Computed values

compound, space group, case, theory, remark, result
ordered In₀.₅Al₀.₅P, P-4m2, -, "the study of doping limits (r2SCAN, against HSE06's band edges)", -, "n-type doping limit below the conduction band minimum -0.26 eV; lowest Fermi level attainable by p-type doping, referenced to the VBM -0.17 eV; higher of the two doping limits, each measured into the gap from its band edge -0.17 eV"
C₃Nb₂V₂, C2/m, -, r²SCAN, -, ΔHf -0.66 eV atom⁻¹
Nd3AgSiS7, P63, (10-10) surface, r2SCAN+rVV10, 4f levels left out, ionization potential 5.73 eV
O₁₆SiTi₅Zn₄, Cm, -, r2SCANh, -, calculated band gap 3.41 eV